According to r2SCAN meta-GGA, C on As's site at the As core of the 30° Shockley partial in BAs (space group F-43m) (Burgers vector 1/6⟨112⟩, line along ⟨110⟩, glide plane (111), core structure: glide set, with its core atoms paired along the line, one defect per 13.5 Å of line) has a distance from C to its nearest atom (in the bulk, charge -1) of 1.72 Å and a Löwdin charge of C (in the bulk, charge -1) of -0.32 e.
At the DFT (PBEsol) level, an interstitial carbon atom at a ⟨100⟩-type edge dislocation in tantalum metal (space group Im-3m) (Burgers vector ⟨100⟩, line along ⟨011⟩, glide plane (011), one defect per 9.3 Å of line) shows a distance from C to its nearest atom (in the bulk) of 2.05 Å and a Löwdin charge of C (in the bulk) of -0.66 e.